Simulation summary

## Ti3Nb3GeSi2 (10-10) surface in No. 189, 5.9 Å film
rev-vdW-DF2 results
remark: doubtful: it includes the strain energy of another functional's geometry
γ_surf: 2.79 J/m2

## Pd2Ge3 (palladium germanide) in No. 62, (001) surface plane, 6.3 Å film
PET-OMat-S (machine-learned potential) results
γ_surf: 0.77 J/m2

## CoNiSi in Pnma, (001) surface, 3.5 Å film
MACE-MPA-0 (machine-learned potential) results
γ_surf: 2.19 J/m2

## Hg2ZnSTe2 in I-4m2, (100) surface, 10.9 Å film
r2SCAN results
γ_surf: 0.21 J/m2

## BaPt4Si4 (barium platinum silicide) in No. 87, (100) surface plane, 12.7 Å film
BLYP results
remark: doubtful: it includes the strain energy of another functional's geometry
γ_surf: 0.86 J/m2

## intermetallic Ta2Co3Cu3 (010) surface in No. 8, 7.2 Å film
EAM (force field) results
γ_surf: 2.04 J/m2

## ordered Ba0.5Sr0.5Al (110) surface in No. 63, 13.1 Å film
PET-OMAD-S (machine-learned potential) results
γ_surf: 0.57 J/m2

## SrIrBN (100) surface in No. 129, 16.9 Å film
r2SCAN results
γ_surf: 1.63 J/m2

## Sr4Mg3 in I4/mmm, (101) surface, 8.1 Å film
LDA results
γ_surf: 0.57 J/m2

## intermetallic CoPt2Ni3 (10-10) surface in No. 164, 4.6 Å film
LDA results
remark: doubtful: it includes the strain energy of another functional's geometry
γ_surf: 2.81 J/m2

## intermetallic ScW (001) surface in No. 129, 22.5 Å film
MACE-MPA-0 (machine-learned potential) results
γ_surf: 0.83 J/m2

## Ni6BSn2 in Fm-3m, (111) surface, 8.7 Å film
r²SCAN+rVV10 results
γ_surf: 1.64 J/m2

## PbB2Se4 in I422, (100) surface, 11.1 Å film
r2SCAN results
γ_surf: 0.24 J/m2

## Ti4NbGa3 in I4/mcm, (101) surface, 11.2 Å film
SevenNet-0 (machine-learned potential) results
γ_surf: 1.67 J/m2

## LaHfSbO6 (11-20) surface in No. 149, 5.4 Å film
SevenNet-l3i5 (machine-learned potential) results
γ_surf: 1.05 J/m2

## TiNb2C2 in C2/c, (110) surface, 4.4 Å film
PET-MAD-S 1.6 (machine-learned potential) results
γ_surf: 3.25 J/m2

## Hg3STe2 (100) surface in No. 44, 4.5 Å film
r²SCAN+D4 results
γ_surf: 0.20 J/m2

## Cd5Se2Te3 in Imm2, (100) surface, 9.0 Å film
HISS results
remark: doubtful: it includes the strain energy of another functional's geometry
γ_surf: 0.28 J/m2

## CsBi2F7 in Cmmm, (100) surface, 7.3 Å film
SevenNet-0 (machine-learned potential) results
γ_surf: 0.22 J/m2

## YSc4AlN6 (yttrium scandium aluminum nitride) in No. 12, (100) surface plane, 4.7 Å film
LDA results
remark: doubtful: it includes the strain energy of another functional's geometry
γ_surf: 3.33 J/m2

## ordered Zr0.6Ti0.4N (010) surface in No. 71, 4.4 Å film
r2SCAN results
γ_surf: 1.50 J/m2

## intermetallic Pd2Au3Sn2 (100) surface in No. 12, 13.8 Å film
PBEsol results
γ_surf: 1.08 J/m2

## intermetallic Sc3ZnAl2 (101) surface in No. 123, 12.5 Å film
SevenNet-l3i5 (machine-learned potential) results
γ_surf: 1.29 J/m2

## Cs3Te2Se2 (110) surface in No. 2, 13.1 Å film
r2SCAN results
remark: doubtful: it includes the strain energy of another functional's geometry
γ_surf: 0.09 J/m2

## Zn6Se5Te (10-10) surface in No. 157, 12.1 Å film
LDA results
remark: doubtful: it includes the strain energy of another functional's geometry
γ_surf: 0.44 J/m2

## TaRu3Ge2 in P4/mmm, (110) surface, 8.5 Å film
PET-OMAD-S (machine-learned potential) results
γ_surf: 1.71 J/m2

## Al2SiSe (110) surface in No. 122, 4.0 Å film
r2SCAN results
γ_surf: 0.63 J/m2

## intermetallic Pt2Ag3 (101) surface in No. 139, 8.3 Å film
HSE06 results
remark: doubtful: it includes the strain energy of another functional's geometry
γ_surf: 1.14 J/m2

## intermetallic LaCo2Zn5 (010) surface in No. 71, 10.8 Å film
HSE12s results
remark: doubtful: it includes the strain energy of another functional's geometry
γ_surf: 1.15 J/m2

## MgZnTe2 in I-42d, (110) surface, 11.1 Å film
r²SCAN+rVV10 results
γ_surf: 0.45 J/m2

## HfAs (hafnium arsenide) in No. 63, (001) surface plane, 10.9 Å film
r2SCAN results
γ_surf: 1.88 J/m2

## CdZn2S3 (cadmium zinc sulfide) in No. 157, (10-10) surface plane, 17.5 Å film
PBEsol results
γ_surf: 0.41 J/m2